{"formula": "Ti2CdC", "sg": "P63/mmc", "xc": "r2SCAN meta-GGA", "room-temperature resistivity [uOhm cm]": 16.3}
{"formula": "Sc6N2H7", "sg": "P-31m", "xc": "r2SCAN meta-GGA", "room-temperature resistivity [uOhm cm]": 48.5}
{"formula": "HfNbN2", "sg": "P63/mmc", "xc": "DFT (PBEsol)", "room-temperature resistivity [uOhm cm]": 45.4}
{"formula": "YPd5Al2", "sg": "I4/mmm", "xc": "r2SCAN meta-GGA", "room-temperature resistivity [uOhm cm]": 9.3}
{"formula": "YPd2Be2", "sg": "I4/mmm", "xc": "r2SCAN meta-GGA", "room-temperature resistivity [uOhm cm]": 14.2}
{"formula": "TaAu2", "sg": "P6/mmm", "xc": "DFT (PBEsol)", "room-temperature resistivity [uOhm cm]": 13.1}
{"formula": "Li2MgIrSi", "sg": "R3m", "xc": "DFT (PBEsol)", "room-temperature resistivity [uOhm cm]": 10.9}
{"formula": "NaScCu2P2", "sg": "P-3m1", "xc": "DFT (PBEsol)", "room-temperature resistivity [uOhm cm]": 28.7}
{"formula": "Pd4AgInSi", "sg": "P4/mmm", "xc": "DFT (PBEsol)", "room-temperature resistivity [uOhm cm]": 9.1}
{"formula": "Pt3In", "sg": "I4/mmm", "xc": "r2SCAN meta-GGA", "room-temperature resistivity [uOhm cm]": 18.1}
{"formula": "KCu2Te2", "sg": "I4/mmm", "xc": "r2SCAN meta-GGA", "room-temperature resistivity [uOhm cm]": 36.7}
{"formula": "YCo2Si2", "sg": "I4/mmm", "xc": "DFT (PBEsol)", "room-temperature resistivity [uOhm cm]": 13.8}